DFT results

Formula, Space group, Case, Theory, DOS near E_F (about ±0.2 eV) [states/eV per atom]
Ra, Im-3m, "(110) surface, 7.2 Å film", PBEsol, 1.243
tetragonal TiH2, -, -, PBE, 0.375
face-centered cubic Ru, -, "(111) surface, 19.8-Å-thick slab", PBE, 1.247
ZrCuSi2, P4/nmm, "(100) surface, 3.7 Å film", AM05, 0.651